First-principles data

Experiment gives La2S3 (Pnma) a Debye temperature of 317 K (α). Within vdW-DF2, α-La2S3 is found to have a compressional wave velocity vp of 4.69 km/s, a transverse sound velocity of 2.46 km/s and a characteristic Debye temperature Θ of 272 K.